Calculated properties

Formula; Space group; Functional; Remark; Result
Ag₇Cu₅Ti₄; P-43m, no. 215; PBEsol; -; density of states within about 0.4 eV of the Fermi level 0.744 states/eV per atom
AgAlCu₆; Cmmm, no. 65; PBEsol; doubtful: it relaxed to a cell whose proportions differ from the given one's by over 8%; "density of states within about 0.4 eV of the Fermi level 0.276 states/eV per atom; energy of mixing from Cu3Al and Cu3Ag in the Immm structure 2.982 meV/atom"
Sn₂NiCu₃Ag₂; Pmm2, no. 25; HSE06; -; density of states within about 0.4 eV of the Fermi level 0.275 states/eV per atom
NbRuCoAg; Pmmm; r2SCAN+rVV10; -; "density of states within about 0.4 eV of the Fermi level 0.544 states/eV per atom; spin polarisation near the Fermi level -18.21 %; largest spin moment on one atom 1.447 μB"